## In-Ga-Zn oxide (amorphous, 1:2:1 metal atomic ratio), In atom (bonded to 5 O and 1 H; to 6 O without the defect; 2.02 Å from the defect) at an O vacancy holding one H (charge +1; as H on metal; the missing O was bonded to 1 In, 2 Ga and 1 Zn; nearest metals Ga at 1.8 Å, In at 2.0 Å, Ga at 2.5 Å, Zn at 2.6 Å and Ga at 3.7 Å)
LAK on r²SCAN geometries results
remark: such values missed their lab check, which had only other elements; a learned potential made the glass
quadrupole coupling C_Q of ¹¹⁵In: 90 MHz

## In-Ga-Zn oxide (amorphous, 3:1:2 metal atomic ratio), In atom (bonded to 5 O; 3.12 Å from the defect) at interstitial H (charge +1; as a hydroxyl; nearest metals In at 2.6 Å, In at 2.6 Å, In at 2.7 Å, In at 3.1 Å and In at 3.3 Å)
HSE06 on r²SCAN geometries results
remark: such values missed their lab check, which had only other elements; a learned potential made the glass
quadrupole coupling C_Q of ¹¹⁵In: -390 MHz